DFT results

Q: What does PET-OMAD-S (machine-learned potential) give for Ge₆Ir₇Y₄ (space group #229)?
A: The frequency of the lowest Γ-point optical mode (negative values denote imaginary frequencies) is 64.93 1/cm.

Task: estimate the HSE06 result for Ti2IrAl5 (space group C2/m).
Answer: frequency of the lowest Γ-point optical mode (negative values denote imaginary frequencies) -49.00 1/cm

Q: What does PET-OMat-S (machine-learned potential) give for CaCu₂GeSe₄ (space group #82)?
A: The frequency of the lowest Γ-point optical mode (negative values denote imaginary frequencies) is 33.87 1/cm.

Q: What does SevenNet-l3i5 (machine-learned potential) give for Cr₃P₆Sb₂W (space group #8)?
A: The frequency of the lowest Γ-point optical mode (negative values denote imaginary frequencies) is 63.32 1/cm.

Task: estimate the PET-OMat-S (machine-learned potential) result for TiV4Mo (space group F-43m).
Answer: frequency of the lowest Γ-point optical mode (negative values denote imaginary frequencies) 172.8 1/cm

Task: estimate the PET-OMat-S (machine-learned potential) result for Cs₄KRbSb₂ (space group #189).
Answer: frequency of the lowest Γ-point optical mode (negative values denote imaginary frequencies) 28.12 1/cm

Q: What does MACE-MPA-0 (machine-learned potential) give for C₈Si₅Ti₃ (space group #156)?
A: The frequency of the lowest Γ-point optical mode (negative values denote imaginary frequencies) is 68.14 1/cm.

Q: What does GGA-PBEsol give for Li₃N (space group #191) (+2.4% equibiaxial strain in (0001))?
A: The frequency of the lowest Γ-point optical mode (negative values denote imaginary frequencies) is -66.43 1/cm.

Q: What does MACE-MPA-0 (machine-learned potential) give for HfNbTa (space group #156)?
A: The frequency of the lowest Γ-point optical mode (negative values denote imaginary frequencies) is 89.60 1/cm.

Task: estimate the PET-OMat-S (machine-learned potential) result for AgPS (space group #62).
Answer: frequency of the lowest Γ-point optical mode (negative values denote imaginary frequencies) 20.99 1/cm

Task: estimate the HSE06+D3 result for CCl3F3Si (space group C2/m) (at 3 GPa).
Answer: frequency of the lowest Γ-point optical mode (negative values denote imaginary frequencies) 23.99 1/cm

Q: What does GGA-PBEsol give for Ba₂O₆ScTa (space group #123)?
A: The frequency of the lowest Γ-point optical mode (negative values denote imaginary frequencies) is -48.99 1/cm.

Q: What does PET-OMAD-S (machine-learned potential) give for Pb₇SSe₅Te (space group #160)?
A: The frequency of the lowest Γ-point optical mode (negative values denote imaginary frequencies) is 23.64 1/cm.

Task: estimate the PET-OMat-S (machine-learned potential) result for AuSbSn (space group #166).
Answer: frequency of the lowest Γ-point optical mode (negative values denote imaginary frequencies) 11.90 1/cm

Q: What does SevenNet-l3i5 (machine-learned potential) give for KO₆Zr₃ (space group #8)?
A: The frequency of the lowest Γ-point optical mode (negative values denote imaginary frequencies) is 76.64 1/cm.

Q: What does PET-OMat-S+D3(BJ) (machine-learned potential) give for As₄STe₂ (space group #166) (remark: doubtful: it relaxed to a cell whose proportions differ from the given one's by over 8%)?
A: The frequency of the lowest Γ-point optical mode (negative values denote imaginary frequencies) is 49.55 1/cm.

Task: estimate the PET-OMat-S (machine-learned potential) result for RuNi3Al4 (space group P4/mmm).
Answer: frequency of the lowest Γ-point optical mode (negative values denote imaginary frequencies) 156.4 1/cm

Q: What does GGA-PBEsol give for HfN₃W₂ (space group #11)?
A: The frequency of the lowest Γ-point optical mode (negative values denote imaginary frequencies) is 109.8 1/cm.

Task: estimate the PET-OMAD-S (machine-learned potential) result for Cl₆InPd (space group #2).
Answer: frequency of the lowest Γ-point optical mode (negative values denote imaginary frequencies) 63.54 1/cm

Task: estimate the EAM (force field) result for AlAu₇ (space group #139).
Answer: frequency of the lowest Γ-point optical mode (negative values denote imaginary frequencies) 53.03 1/cm

Q: What does r2SCAN+D3(BJ)-ATM give for RbCuAg2Se2 (space group C2/m)?
A: The frequency of the lowest Γ-point optical mode (negative values denote imaginary frequencies) is 44.64 1/cm, the average high-frequency dielectric constant is 5.127 and the polarization-averaged long-wavelength refractive index is 2.264.

Task: estimate the GGA-PBEsol result for B₄CaNb (space group #191).
Answer: frequency of the lowest Γ-point optical mode (negative values denote imaginary frequencies) 209.8 1/cm

Task: estimate the GGA-PBEsol result for Cs2K2HgSb2 (space group R-3m).
Answer: frequency of the lowest Γ-point optical mode (negative values denote imaginary frequencies) 20.94 1/cm

Q: What does SevenNet-l3i5 (machine-learned potential) give for PdUZn₄ (space group #216)?
A: The frequency of the lowest Γ-point optical mode (negative values denote imaginary frequencies) is 40.90 1/cm.